| crystal | symmetry | case | theory | remark | result |
|---|---|---|---|---|---|
| Sr2CuCrO3S | Pmmn, no. 59 | spins parallel | M08-HX | - | total magnetic moment per atom 0.38 μB/atom |
| Pb2CdSnS4 | R-3m | - | DD-r²SCANH | - | computed min. direct gap 0.861 eV |
| Sr4Ru2CoNiSi4 | P1, no. 1 | - | HISS | - | computed band gap 0.00 eV |
| Be4FeGe | F-43m, no. 216 | - | PET-OMat-S (machine-learned potential) | - | compression modulus 150 GPa |
| In5P3As2 | C2, no. 5 | - | PBEsol | - | compression modulus 62 GPa |
| Ge4SPoTe2 | Fmm2, no. 42 | - | HSE06 | - | cell volume per atom 26.9 Å^3/atom |
| Zr4FeNi | I422, no. 97 | - | EAM (force field) | doubtful: it relaxed to a cell whose proportions differ from the given one's by over 8% | compression modulus 125 GPa |
| Ag4Pb | R-3m, no. 166 | - | BEEF-vdW | - | cell volume per atom 21.6 Å^3/atom |
| CoIn2 | Fm-3m, no. 225 | - | PET-OMat-S (machine-learned potential) | - | softest optical mode frequency at q = 0 (negative if unstable) 136.3 cm-1 |
| Cu2ZnGeTe4 | I-42m, no. 121 | +3.38% shear strain between [001] and [100] | PET-OMAD-S (machine-learned potential) | - | E_strain 2.971 meV atom⁻¹; τ_shear 1.041 GPa |
| Nb4Mn4Ru4Al3Ga | P-43m, no. 215 | - | optB88-vdW | - | total magnetic moment per atom 0.23 μB/atom |
| Bi2TeO6 | Cmce, no. 64 | - | r²SCAN | - | cell volume per atom 13.4 Å^3/atom |
| Sr3Zn6Al3SiGe2 | C2 | - | PBEsol | - | a-axis lattice constant 5.932 angstrom; unit-cell parameter b 11.04 angstrom; cell parameter along the c axis 9.357 angstrom; D_calc 5.173 g/cc; mean distance to the closest neighbouring atom 2.662 angstrom; lattice parameter β (conventional cell) 107.6 degrees |
| La2LuScO6 | P-6m2, no. 187 | - | PBEsol+SOC | - | computed min. direct gap 1.603 eV |
| Ti4AgAl5 | P4/mmm | +2.4% uniaxial strain along [001] | HSEsol | - | computed band gap 0.00 eV |
| In3GaSe3S | Cm, no. 8 | +2% biaxial strain in the (100) plane | HSE06+D3 | - | cell volume per atom 28.8 Å^3/atom |
| LaBi2 | P4/nmm, no. 129 | - | SevenNet-l3i5 (machine-learned potential) | doubtful: it relaxed to a cell whose proportions differ from the given one's by over 8% | formation energy from the elements -0.68 eV per atom |
| MgAg5P | P4/mmm, no. 123 | - | LAK | - | density of states N(E) averaged over approximately E_F ± 0.2 eV 0.295 states/eV per atom |
| CuBi2PbO6 | R3, no. 146 | - | MACE-MPA-0 (machine-learned potential) | without LO-TO splitting | top zone-centre optical mode 477 cm-1 |
| Mn2Ga3 | P-3m1, no. 164 | - | LDA | - | total magnetic moment per atom 0.55 μB/atom |
| In5Ga3P4As4 | Cm, no. 8 | +0.5% biaxial strain in the (010) plane | SevenNet-0 (machine-learned potential) | - | E_strain 0.386 meV atom⁻¹; direction-averaged in-plane stress σ_ip (positive for tension) 0.479 GPa |
| NaAgGa2Te4 | I-42m, no. 121 | - | PBEsol | - | formation energy from the elements -0.32 eV per atom |
| Ba5V5O14 | P-3m1, no. 164 | - | vdW-DF2 | - | total magnetic moment per atom 0.21 μB/atom |
| Cs3WO8 | I-42m, no. 121 | - | PBEsol | - | density of states N(E) averaged over approximately E_F ± 0.4 eV 0.379 states/eV per atom |